1. Cs2CeB6O12 (R-3), (10-11) surface: r²SCAN+rVV10 surface energy 0.37 J/m²